First-principles data

[HSE06 on r2SCAN geometries] amorphous InGaZnO4, In atom (neighbours O at 2.12, 2.13, 2.15, 2.19, 2.29 and 2.37 Å; nearest metal Ga at 3.08 Å; 3.29 Å from the defect) at interstitial H (charge 0; as H on metal; nearest metals Zn at 1.7 Å, Zn at 2.0 Å, Ga at 2.7 Å, Zn at 2.9 Å and In at 3.2 Å) (remark: a learned potential made the glass; this method's Ga and In couplings were 30 to 70% too small in two measured radicals; the isotropic part lacks core polarization; this form is never the stable one in HSE06): isotropic ¹¹⁵In hyperfine coupling = -24.6 MHz, principal ¹¹⁵In hyperfine value (smallest in size) = -23.6 MHz, principal ¹¹⁵In hyperfine value (middle in size) = -24.6 MHz, principal ¹¹⁵In hyperfine value (largest in size) = -25.6 MHz